Simulation summary

Within r2SCAN, Co2NiGe2 (R3m) (+1.6% uniaxial strain along [11-20]) is found to have a unit-cell parameter a of 3.869 Å, a cell parameter along the c axis of 13.50 Å, a crystal density of 9.055 g/cm^3, an avg. NN distance rNN of 2.346 Å, a distance from nickel to the closest atom in its first coordination shell of 2.354 Å and a maximum first-shell bond length around nickel of 3.011 Å.
tetragonal SrHfO3 (I4/mcm, no. 140) was studied in r²SCAN+D3(BJ)-ATM, where its E_f equals -3.7 eV atom⁻¹. Measurements on SrHfO3 (Pnma) find a formation enthalpy of -3.6969 eV/atom (298 K).
Within PBEsol, Mg3Hf5ZrIn3 (P-1, no. 2) is found to have a V/N of 21 Å^3/atom.
ordered Hf0.5Ti0.5Ir3 (Fm-3m, no. 225) was studied in AM05 (remark: doubtful: it includes the strain energy of another functional's geometry), where its E_f equals -0.7 eV atom⁻¹.
MgHfN2 (R-3m) was studied in HSE06, where its V/N equals 11 Å^3/atom.
Within revPBE0, Zn4SSeTe2 (I-42m, no. 121) is found to have a Hill-averaged shear modulus GH of 26.83 GPa, a Hill Young's modulus EH of 68.99 GPa, a single-crystal elastic constant C11 of 77.54 GPa, a single-crystal elastic constant C12 of 42.10 GPa, a single-crystal elastic constant C13 of 41.81 GPa and a single-crystal elastic constant C33 of 75.85 GPa.
Within HSE06, Sn2TaNbO7 (Cm, no. 8) (+2% strain applied along the [001] axis) is found to have a computed E_gap of 2.6 eV.
Within DD-RSH-CAM, ordered Sr0.5Ba0.5O2 (C2, no. 5) (constrained to the SrCaO4 lattice) is found to have a computed direct gap Eg,dir of 6.082 eV.